compound & symmetry & functional & result \\
\hline
Al$_2$GaBNP$_3$ & Amm2 & PBEsol & highest zone-centre vibration of the computed cell 719.7 cm⁻¹; energy of mixing from Ga3BNP3 and Al3BNP3 in the Amm2 structure 24.75 meV/atom \\
Zn$_2$TeSe & P$\bar{4}$m2 & PBE+D3(BJ) & highest zone-centre vibration of the computed cell 202.1 cm⁻¹; energy of mixing from ZnTe and ZnSe in the F-43m structure 21.08 meV/atom \\